Computed values

crystal	symmetry	functional	remark	result	experimental value
α-boron	R-3m, #166	r2SCAN	-	electronic permittivity 9.02; ionic permittivity 0.16; refractive index 3.00; birefringence 0.428; reflectance below the gap 0.250; electronic polarisability 1.26 Å³ per formula unit	B (beta-rhombohedral, R-3m): electronic permittivity = 8.4 (polycrystal, short-wavelength side of the 21 um absorption band); B (phase not stated): refractive index = 3.08
Ca5Ge2N6	C2/c, #15	HSE06	-	electronic permittivity 4.81; refractive index 2.19; birefringence 0.029; reflectance below the gap 0.140; electronic polarisability 26.1 Å³ per formula unit	-
Sr3Sn2VO9	C2/m	r²SCAN+U and HSE06	has imaginary modes	electronic permittivity 4.18; refractive index 2.04; birefringence 0.061; reflectance below the gap 0.118; electronic polarisability 23.5 Å³ per formula unit; highest polar longitudinal frequency 835 cm-1	-
Ba2CuWO6	I4/mmm, #139	r²SCAN and HSE06	-	electronic permittivity 4.56; ionic permittivity 18.4; refractive index 2.13; birefringence 0.117; reflectance below the gap 0.131; electronic polarisability 17.5 Å³ per formula unit	-
RbMnHP3O10	C2/c	HSE06	-	electronic permittivity 2.57; refractive index 1.60; birefringence 0.083; reflectance below the gap 0.054; electronic polarisability 18.1 Å³ per formula unit	-
BaZrTeO6	P-31c, #163	HSE06	-	electronic permittivity 3.23; refractive index 1.80; birefringence 0.174; reflectance below the gap 0.081; electronic polarisability 14.9 Å³ per formula unit	-
MgInF5	C2/c, #15	r2SCAN	-	electronic permittivity 2.11; ionic permittivity 5.16; refractive index 1.45; birefringence 0.018; reflectance below the gap 0.034; electronic polarisability 5.90 Å³ per formula unit	-
ZnRu2O6	P321, #150	HSE06	-	electronic permittivity 13.2; refractive index 3.64; birefringence 0.396; reflectance below the gap 0.323; electronic polarisability 17.6 Å³ per formula unit	-
CrMoO4F	P4/nmm, #129	HSE06	-	electronic permittivity 3.82; refractive index 1.95; birefringence 0.311; reflectance below the gap 0.104; electronic polarisability 10.6 Å³ per formula unit	-
KNaNdTaO5	P4/nmm, #129	r2SCAN	-	electronic permittivity 3.27; ionic permittivity 8.98; refractive index 1.81; birefringence 0.053; reflectance below the gap 0.083; electronic polarisability 14.0 Å³ per formula unit	-
titanite-type CaGe2O5	C2/c	r2SCAN	-	electronic permittivity 3.54; ionic permittivity 7.78; refractive index 1.88; birefringence 0.057; reflectance below the gap 0.093; electronic polarisability 9.97 Å³ per formula unit	-
ScP5	P21/m, #11	r2SCAN	-	electronic permittivity 13.9; ionic permittivity 1.87; refractive index 3.73; birefringence 0.206; reflectance below the gap 0.333; electronic polarisability 21.8 Å³ per formula unit	-